Within GFN1-xTB (tight binding), SnPbGe4Si10 (space group Amm2) (+1.5% equibiaxial strain in (010)) is found to have an atomic volume of 24.6 Å³/atom.
Li2MgSiS4 (space group I-4) was studied in PET-MAD-S 1.6 (machine-learned potential), where its atomic volume equals 20.3 Å³/atom.
Within DFT-PBEsol, Co10CuRu (space group Cm) is found to have an atomic volume of 10.7 Å³/atom.
Y3PdNiCuSi3 (space group P-6) (-2.4% equibiaxial strain in (0001)) was studied in DFT-r2SCAN, where its atomic volume equals 17.2 Å³/atom.
ordered Ca2IrCoAl0.5Ga0.5 (space group C2) was studied in MACE-MPA-0 (machine-learned potential), where its atomic volume equals 20.2 Å³/atom.
YScInN3 (space group Imm2) (-0.75% strain applied along the [001] axis) was studied in PET-OMat-S (machine-learned potential), where its atomic volume equals 13.1 Å³/atom.
TaSn2SSe5 (space group P3m1) was studied in r²SCAN+D3(BJ), where its atomic volume equals 24.3 Å³/atom.
Ta4NbV3Fe4 (space group P2/m) was studied in DFT-PBEsol, where its atomic volume equals 13.9 Å³/atom.
Within PET-OMat-S (machine-learned potential), digallium pentatelluride (space group I4/m) is found to have an atomic volume of 33.9 Å³/atom.
Within PET-OMat-S (machine-learned potential), Co3Mn2Al2Ni (space group P-4m2) is found to have an atomic volume of 11.7 Å³/atom.
MnCo2B4 (space group Immm) was studied in DFT-PBEsol, where its atomic volume equals 7.5 Å³/atom.
LaCrH6 (space group R-3m) was studied in r²SCANh, where its atomic volume equals 9.6 Å³/atom.
Mn3Cr5Fe3Si5 (space group R3m) was studied in DFT-r2SCAN (remark: doubtful), where its atomic volume equals 12.1 Å³/atom.
Within DFT-PBEsol, MgBi2O6 (space group P42/mnm) is found to have an atomic volume of 12.8 Å³/atom.
Within DFT-r2SCAN, BaSr3O3 (space group Imm2) is found to have an atomic volume of 27.8 Å³/atom.
FeAlSn (space group I4mm) (+2.25% biaxial strain in the (001) plane) was studied in LAK (remark: doubtful), where its atomic volume equals 17.4 Å³/atom.
NiCu6Zn (space group P4/mmm) (+1.5% equibiaxial strain in (001)) was studied in DFT-PBEsol, where its atomic volume equals 11.5 Å³/atom.
Within DFT-PBEsol, Cu5RuAl6 (space group Cmmm) is found to have an atomic volume of 12.9 Å³/atom.
Within TM, Au2InSn (space group P4/mmm) is found to have an atomic volume of 20.5 Å³/atom.
Within BLYP, Sc3Ag2Cu (space group P-3m1) is found to have an atomic volume of 19.9 Å³/atom.
Ti4Co2LiIn4 (space group P2/m) was studied in SevenNet-l3i5 (machine-learned potential), where its atomic volume equals 18.0 Å³/atom.
C2H6Se6 (space group P21/c) (under 4 GPa) was studied in r²SCAN+D3(BJ), where its atomic volume equals 14.4 Å³/atom.
Within DFT-PBEsol, Nb2WCo4Ag (space group Pmmm) (+1.5% strain applied along the [100] axis) is found to have an atomic volume of 13.2 Å³/atom.
B5P2AsSb2 (space group C2) was studied in DFT-r2SCAN, where its atomic volume equals 14.4 Å³/atom.